Calculated properties

ordinary bond between two Ge atoms near the GeO2/Ge(001) boundary in model 2, 0.0 Å into the Ge from interface 1, total charge 0, reaction: Ge-Ge + HF → Ge-F + H-Ge | r2SCAN+rVV10 (remark: one path at one site in one model; may include a change elsewhere in the stack; not checked against measurements) | formation energy of the initial state from the neutral site and gas-phase HF -0.51 eV | relative energy of the transition state (zero: separated neutral site and HF gas molecule) 1.32 eV
a-Al2O3/a-SiO2 interface with a nearby oxygen vacancy, 0.9 Å into the amorphous SiO2 from interface 1, total charge 0, reaction: Si-Si + HF → Si-F + H-Si | RPBE (remark: one path at one site in one model; not checked against measurements) | formation energy of the initial state from the neutral site and gas-phase HF 0.11 eV | relative energy of the transition state (zero: separated neutral site and HF gas molecule) 2.10 eV | ΔEFS vs. neutral site + HF(g) 0.41 eV
regular aluminum–oxygen bond near the interface of Al2O3 on germanium(001), 0.9 Å into the amorphous Al2O3 from interface 1, the upper (001) face of Ge against Al2O3, total charge 0, reaction: Al-O + HF → Al-F + H-O | r2SCAN+rVV10 (remark: one path at one site in one model; not checked against measurements) | formation energy of the initial state from the neutral site and gas-phase HF -0.64 eV
near-interface Si-O bond (regular, non-defective) in the SiO2/Si0.5Ge0.5(001) stack, Si0.5Ge0.5 strained to Si, 0.6 Å into the Si0.5Ge0.5 from interface 1, total charge 0, reaction: Si-O + HF → Si-F + H-O | hybrid DFT (HSE06) (remark: one path at one site in one model; not checked against measurements) | formation energy of the initial state from the neutral site and gas-phase HF 0.24 eV | relative energy of the transition state (zero: separated neutral site and HF gas molecule) 1.24 eV | ΔEFS vs. neutral site + HF(g) 0.76 eV